[r²SCAN+rVV10] RbLaPt4(0001) in No. 164: electron work function = 2.3 eV
[r²SCAN] L12 Pt3Ga in No. 221: D_calc = 18.22 g/cm³, cohesive energy = 5.43 eV/atom, density of states at the Fermi energy = 0.68 per eV per atom
[r²SCAN] Ba2CaH6 in No. 164: D_calc = 3.66 g/cm³, cohesive energy = 2.84 eV/atom
[r²SCAN] RbCuCl2 in No. 166: optical dielectric constant calculated with r2SCAN = 2.19